Simulation summary

compound, space group, case, theory, V/N [Å3/atom]
CdB2GeO6, R-3, -, r2SCAN, 9.7
ordered CuAl0.5Ga0.5Te2, I-4, -, r²SCAN-L, 27.5
AlGe2Sb, I-42d, -0.8% biaxial strain in the (001) plane, PBEsol, 26.0
La2ZnO2, I4/mmm, -, PET-OMat-S (machine-learned potential), 22.2
ZnGeO3, Amm2, -, AM05+U, 14.2
H2SeCl, P1, at 2 GPa, rVV10, 16.7
La3Zn2Ga, P4/mmm, -, SCAN+rVV10, 26.0
strontium zinc oxide (Sr2ZnO3), Immm, -, MS-PBEl, 15.5